First-principles data

Crystal; System; Functional; Remark; Result
MoF2Cl2⁺ + Cl + 2e⁻ channel in electron ionization of gaseous MoF2Cl3; -; CCSD(T)//ωB97X-D3(BJ); "not checked against measurements; some of this molecule's thresholds have a large triples correction"; E_th (thermochemical, 0 K) 11.34 eV
SiF3 adsorbate on the (101) surface of α-cristobalite SiO2 with a single silanol coverage of 4.9 per nm²; coverage 0.61 per nm², intact; ωB97M-V//r2SCAN+rVV10; "the same calculation in r2SCAN+rVV10 missed its lab check; at best metastable, as a reacted form is lower in r2SCAN+rVV10"; adsorption energy (negative if bound) -0.47 eV
isolated neutral He–Re diatomic system; lowest electronic state found, head-on collision, by centre-of-mass energy; scalar-relativistic CCSD(T); "not checked against measurements; lacks spin-orbit coupling, which matters here"; "r_min(E = 1 eV) 1.992 Å; r_min(E = 3 eV) 1.547 Å; r_min(E = 10 eV) 1.167 Å; r_min(E = 30 eV) 0.917 Å; r_min(E = 100 eV) 0.666 Å"
the reaction SiH2Br2* → SiHBr2* + H* on Mo(110); -; rev-vdW-DF2; "this method missed its lab check; it probably has a faster way to split; the saddle is mainly another motion than the bond's breaking; further bonds break past the saddle"; "activation energy from the adsorbed reactant 0.08 eV; TS energy vs. gas-phase reactant -2.64 eV"
an adatom of Se on free-standing monolayer GeSe (puckered); -; rev-vdW-DF2; "a carrier spreads over the cell; one charge is never the lowest in HSE06 (negative U); such values missed their lab check"; "(1−/0) defect level above the top of the valence band 0.78 eV; (1−/0) defect level below the bottom of the conduction band 0.41 eV; vacuum-referenced (0/-1) charge transition level -3.93 eV"
host O atom near the interface of a-SiO2 on a-InGaZnO4 (model 2); 5.7 Å into the amorphous SiO2 from interface 2, total charge +1, reaction: O-H → H on another O, sought towards the channel's middle; HISS + transition-state theory with a kT/h prefactor; "one path at one site in one model; not checked against measurements"; "log10 of the ZPE-corrected reverse rate constant in s⁻¹ at 125 °C 9.6; log10 of the ZPE-corrected reverse rate constant in s⁻¹ at 400 °C 11.2"
slab model of the orthorhombic Pca21 HfO2 (011) surface (free-standing, 8 cation layers); polar axis c, at +1.5% biaxial strain, with 1 × (OH⁻ added on the positive face and H⁺ added on the negative face) per 38 Å² cell; r2SCAN+rVV10; "the same calculation in HSE06 missed its lab check; sensitive to the arrangement of H; the k-mesh can miss a band edge"; "bulk-referenced IP on the positive side of the polarization 7.55 eV; bulk-based ionization potential (IP) of the negative polar face 5.98 eV"
low-density non-crystalline InGaZnO4 (mass density 5.53 g/cm³); "O atom (bonded to 1 In, 1 Ga and 1 Zn; 3.34 Å from the defect) at an O vacancy (charge +2; the missing O was bonded to 2 In and 2 Zn; nearest metals In at 2.0 Å, Zn at 2.5 Å, In at 2.6 Å, Zn at 3.1 Å and Zn at 3.3 Å)"; HSE06 on r2SCAN geometries; "such values missed their lab check; a learned potential made the glass; includes a lasting rearrangement of the glass"; ¹⁷O quadrupole coupling C_Q (eQV_zz/h) -4.42 MHz
Al0.83Sc0.17N:La (4.17 cat%), layered hexagonal structure with the layers fixed flat; stress-free, one quasi-random Al38Sc8La2N48 cell; r2SCAN+rVV10; not checked against measurements; "a-axis length 3.409 Å; lattice constant c 4.289 Å"
bare W(110) surface; "tetrakis(tert-butoxo)hafnium adsorbed on a full inhibitor layer of butylphosphonic acid (bound by BuPO3H2 → PC4H10O3* + ½ H2; 5.4 per nm²), 1.48 nm² cell, gas at 10 Pa"; transition-state theory on rev-vdW-DF2//r2SCAN+rVV10; "not checked against measurements; with estimated vibrations"; base-10 logarithm of the equilibrium fractional coverage of the intact adsorbate at 250 °C, without reactions -10.8
gaseous Sb(OH); name: hydroxoantimony; ωB97M-V without VV10//ωB97X-D3(BJ); -; electric dipole moment 1.51 D
monoclinic (P21/c) HfO2 with Ba on 3.12% of the cation sites and compensating vacancies on 1.56% of the O sites; clamped to the polar phase's (001) plane at +3% biaxial strain, in its own lowest orientation, one quasi-random Hf31BaO63 cell; r2SCAN+rVV10; not checked against measurements; calculated energy band gap (counting any defect levels) 4.5 eV
surface reaction Al(N(CH3)2)3(ads) + RuCl2(CO)3(ads) → Al(N(CH3)2)3Cl(ads) + RuCl(CO)3(ads) on Al-terminated RuAl(100); -; rev-vdW-DF2; this method puts whole depositions too far uphill; Δ_rE for separately adsorbed species -0.90 eV
substitutional Al on an In site with added H near the amorphous Al2O3/amorphous In3GaZn2O8 interface; 0.1 Å into the amorphous Al2O3 from interface 1; hybrid DFT (HSE06); "one site in one model; a metastable level; the glass itself may hold the carrier; includes a wider rearrangement of the stack; its depth differs with its charge; this method missed its lab check"; thermodynamic transition level ε(+2/+1) relative to the valence band maximum of amorphous In3GaZn2O8 0.52 eV
gaseous NiMe; name: methylnickel; ωB97X-D3(BJ); -; nickel–carbon distance 1.909 Å
amorphous In-Zn oxide (In:Zn = 1:3); metal with a share of the trapped electrons at an O vacancy (charge 0); HSE06 ΔSCF on r2SCAN geometries; "not checked against measurements; a learned potential made the glass; most sites may ionize in a larger cell; some sites include a lasting rearrangement of the glass"; "mean shift in In 3d core-electron binding energy (ΔCEBE) across 14 sites where the atom is indium, measured from that element's average in the defect-free film -0.41 eV; minimum In 3d core-level binding-energy shift over 14 In sites (relative to the In mean in the defect-free film) -0.70 eV; XPS binding-energy shift of In 3d from the indium average in the defect-free film (highest value among 14 sites where the probed atom is In) 0.10 eV; 1σ spread of the In 3d core-level binding-energy shift over 14 sites where that atom is In 0.25 eV; ΔE_B(In 3d) relative to the In average in the defect-free film (mean of the 10 sites coordinated to 4 O) -0.35 eV; ΔE_B(In 3d) relative to the In average in the defect-free film (mean of the 3 sites coordinated to 5 O) -0.60 eV"
gaseous ZrMeF; name: fluoro(methyl)zirconium; B2GP-PLYP-D3(BJ)//ωB97X-D3(BJ); "not checked against measurements; a ground state's spin is unsure; spin-contaminated"; "vertical electron affinity 0.72 eV; adiabatic electron affinity E_ea 0.80 eV"
the gas-phase dissociation InMe3(NHMe2) → InMe3 + HNMe2; -; ωB97M-V//ωB97X-D3(BJ); not checked against measurements; bond dissociation energy D_0 0.80 eV
amorphous InGaZnO_x (In/Ga/Zn molar ratio 1/3/6); "O atom (bonded to 1 In, 1 Ga and 1 Zn; 2.75 Å from the defect) at an O vacancy holding two H (charge +2; as one H on metal and a hydroxyl; the missing O was bonded to 1 In, 1 Ga and 2 Zn; nearest metals Ga at 1.9 Å, Zn at 2.0 Å, Zn at 2.2 Å, In at 3.1 Å and Ga at 3.5 Å)"; DFT (r2SCAN); "such values missed their lab check; a learned potential made the glass"; "¹⁷O quadrupole coupling C_Q (eQV_zz/h) 4.26 MHz; asymmetry parameter η of the electric field gradient tensor 0.55"
second saddle point on the path by which F⁻ cleaves the Al–N bond of the AlN model compound Al(OH)2(H2O)-NHAl(OH)2(H2O) in water; "3 further explicit waters, etchant at 1 mol/L, a path on which the metal first binds the new group; at this point: Al-N breaks"; B3LYP-D4/C-PCM; -; "interatomic distance r(Al-N) for the bond to the departing group 2.864 Å; imaginary frequency (absolute value) 116 cm-1"
amorphous InGaZnO_x (In/Ga/Zn molar ratio 1/1/4); "Zn atom (bonded to 4 O; 2.27 Å from the defect) at an O vacancy (charge +2; the missing O was bonded to 1 In, 1 Ga and 1 Zn; nearest metals Ga at 1.9 Å, In at 2.1 Å, Zn at 2.3 Å, Zn at 3.2 Å and Zn at 3.3 Å)"; HSE06 on r2SCAN geometries; "such values missed their lab check; a learned potential made the glass; includes a lasting rearrangement of the glass"; ⁶⁷Zn quadrupole coupling constant (C_Q) 17.6 MHz
amorphous Ga-Zn-O with Ga:Zn = 1:2; "Zn atom (neighbours O at 1.94, 1.98, 2.06 and 2.17 Å; nearest metal Zn at 2.72 Å; 5.45 Å from the defect) at an O vacancy holding one H (charge 0; as H on metal; the missing O was bonded to 1 Ga and 3 Zn; nearest metals Zn at 1.7 Å, Zn at 1.9 Å, Zn at 2.3 Å, Ga at 2.7 Å and Zn at 3.3 Å)"; LAK on r2SCAN geometries; "a learned potential made the glass; this form is never the stable one in HSE06"; "l = 0 component of the spin population in the atom's PAW augmentation sphere 0.004 electrons; atomic p spin population (PAW sphere) 0.003 electrons; local d spin magnetization in the PAW sphere 0.002 electrons"
clean (10-10) surface of AlN; "surface Al atom (bonded to 3 N, and to C of the adsorbate; 0.1 Å below the adsorbate-free surface's top heavy atom) beside reacted SiMe3Cl (split into C3H9Si (on Al and N) and Cl (on Al)), coverage 1.08 per nm²"; r2SCAN+rVV10; other products may be lower; "shortest Al–N bond length 1.75 Å; max. Al-N bond distance 1.86 Å; bond length between surface Al and adsorbate C 2.26 Å"
oxygen vacancy in amorphous indium–zinc oxide (In:Zn atomic ratio 1:2); mean over 4 sites with 1 In + 3 Zn around the O site; hybrid DFT (HSE06); "a learned potential made the glass; probably too shallow; leaves out levels buried in the valence band; some of its traps are shallow in r2SCAN, and may ionise in a larger cell"; position of the filled Kohn-Sham defect state relative to the CBM, q = 0 -0.94 eV
solid Mo(C5H8N2)2(C5H7N2)2(NtBu)2 (C5H8N2 has SMILES Cc1cc(C)[nH]n1, C5H7N2 has SMILES Cc1cc(C)[n-]n1); molecular crystal, space group Pc, 2 formula units per primitive cell; r2SCAN-D4//rev-vdW-DF2; the same calculation in rev-vdW-DF2 missed its lab check on differences between like compounds; "static energy of sublimation ΔE_sub, phonons and molecular vibrations excluded 155.3 kJ/mol; Δ_subH at 298 K (approximated by static Δ_subE − 2RT) 150.3 kJ/mol; D4 dispersion contribution to the static sublimation energy 110.6 kJ/mol"
CH3NC on the Co/Si-terminated (100) surface of CoSi; -; RPBE//rev-vdW-DF2; the same calculation in rev-vdW-DF2 missed its lab check; formation energy referenced to gas-phase CH4, NH3 and H2 2.91 eV
gas-phase dissociative ionization e⁻ + SnMe3(iPr) → SnMe2(iPr)⁺ + CH3 + 2 e⁻; -; B2GP-PLYP-D3(BJ)//ωB97X-D3(BJ); not checked against measurements; E_th (thermochemical, 0 K) 9.09 eV
amorphous In-Zn oxide (In:Zn = 1:1); O atom (bonded to 2 In and 1 Zn at 1.92 to 2.18 Å), defect-free, quenched sample 2; HSE06 on r2SCAN geometries; "such values missed their lab check; a learned potential made the glass"; ¹⁷O quadrupole coupling C_Q (eQV_zz/h) 4.65 MHz
aqueous cleavage of the Si-F bond of Si(OSiH3)3-F (a cluster model of fluorinated SiO2) by acid hydrolysis with H3O⁺; 3 further explicit waters, etchant at 1 mol/L, associative path; B3LYP-D4/C-PCM; "this method missed its lab check; probably too high, as the hydronium must stay beside the bond"; Gibbs energy change at 25 °C on going from the structure at the foot of the ωB97M-V barrier to the one at its top 111.8 kJ/mol
amorphous Ga-Zn-O with Ga:Zn = 1:5; "Zn atom (bonded to 4 O; 3.66 Å from the defect) at interstitial H (charge -1; as a hydroxyl; nearest metals Zn at 2.3 Å, Zn at 2.4 Å, Ga at 2.5 Å, Zn at 2.5 Å and Zn at 2.6 Å)"; DFT (r2SCAN); "such values missed their lab check; a learned potential made the glass; it may ionize in a larger cell; metals trap two of the electrons, and in HSE06 such forms are almost never as stable as charge +1; includes a lasting rearrangement of the glass"; "⁶⁷Zn quadrupole coupling constant (C_Q) 29.2 MHz; asymmetry parameter η of the electric field gradient tensor 0.34"
isolated neutral Al–Cu diatomic system; lowest electronic state found, spin-unrestricted; scalar-relativistic r2SCAN; -; "N_α − N_β at R = 0.2 Å 0.00; N_α − N_β at R = 0.25 Å 2; N_α − N_β at R = 0.3 Å 2; N_α − N_β at R = 0.35 Å 2; N_α − N_β at R = 0.4 Å 2; N_α − N_β at R = 0.45 Å 2"
amorphous InGaZnO_x (In/Ga/Zn molar ratio 4/2/3); "In atom (neighbours O at 2.12, 2.22, 2.23, 2.24 and 2.60 Å; H at 1.87 Å; nearest metal Zn at 3.36 Å; 1.87 Å from the defect) at interstitial H (charge -1; as H on metal; nearest metals In at 1.9 Å, In at 1.9 Å, Zn at 3.5 Å, Zn at 3.5 Å and In at 3.6 Å)"; LAK on r2SCAN geometries; "such values missed their lab check, which had only other elements; a learned potential made the glass; usually not the lowest form at this charge; includes a lasting rearrangement of the glass"; "¹¹⁵In NMR quadrupolar coupling parameter C_Q -172 MHz; asymmetry parameter η of the electric field gradient tensor 0.56"